Calculated properties

An O atom (neighbours Zn at 1.85 Å (which has 4 O), Zn at 1.96 Å (4 O), In at 2.04 Å (5 O)) in low-density non-crystalline InGaZnO4 (mass density 5.24 g/cm³) (melt-quench model no. 4, without defects, 1 eV smearing, energy calibration from the experimental ZnO peak position) was studied in r2SCAN with half a core hole (remark: such values missed their lab check; a learned potential made the glass), where its X-ray absorption onset E_onset at the O K edge (0.25 Mb criterion) equals 531.26 eV, its O K-edge XAS centroid (528–548 eV) equals 539.06 eV, its O K-edge XANES peak energy (peak 1 of 3) equals 535.5 eV, its energy of the 2nd of 3 peaks in the O K-edge XANES equals 540.3 eV and its oxygen K-edge NEXAFS peak position (3rd peak out of 3) equals 544.4 eV.

Within LAK with a full core hole on r2SCAN geometries, an O atom (neighbours Ga at 1.83 Å (which has 4 O), Zn at 1.94 Å (4 O), Zn at 1.94 Å (5 O)) in amorphous multicomponent oxide with In, Ga and Zn cations in a mole ratio of 1:1:2 (melt-quench model no. 4, without defects, 1 eV smearing, energy calibration from the experimental ZnO peak position) (remark: such values missed their lab check; a learned potential made the glass) is found to have a X-ray absorption onset E_onset at the O K edge (0.25 Mb criterion) of 532.27 eV, an O K-edge XAS centroid (528–548 eV) of 538.65 eV, an O K-edge XANES peak energy (peak 1 of 4) of 534.0 eV, an energy of the 2nd of 4 peaks in the O K-edge XANES of 535.7 eV, an oxygen K-edge NEXAFS peak position (3rd peak out of 4) of 538.0 eV and a 4th peak energy in O K-XANES (of 4 peaks) of 542.6 eV.